First-principles data

Crystal; Symmetry; Functional; Density [g/cm³]; Mean distance to the nearest neighbour [Å]; Lattice constant a [Å]; Lattice constant b [Å]; Lattice constant c [Å]; Β of the conventional cell [°]
monoclinic Ge2Bi2S2Te3; Cm; DFT-PBEsol; 6.553; 2.673; 13.10; 5.869; 9.331; 134.5